- corundum (Al2O3), Ta at an interstitial site, charge -1, spin 1, about C1 symmetry, nucleus: Al with 4 O at 1.81 to 1.91 Å, 2.34 Å from the atom with the most spin: PBEsol on HSE06 geometries (remark: this charge is never the stable one; the ground state is unsure) quadrupole coupling constant C_Q(²⁷Al) -15.6 MHz, Voronoi atomic spin population ρ 0.051 electrons
- wurtzite AlN in P6_3mc, No. 186, Sc replacing Al adjacent to an Al vacancy, charge -1, spin 1, about Cs symmetry, nucleus: Al with 4 N at 1.87 to 1.90 Å, 1.87 Å from the atom with the most spin, mean of 2 alike: HSE06 hybrid DFT quadrupole coupling constant C_Q(²⁷Al) 3.56 MHz, EFG asymmetry parameter η 0.78, Voronoi atomic spin population ρ 0.000 electrons, s-orbital spin population in the atom's PAW sphere -0.003 electrons, local p-channel spin population (PAW-sphere projection) -0.005 electrons, atomic d spin population ρ_d (PAW sphere) 0.004 electrons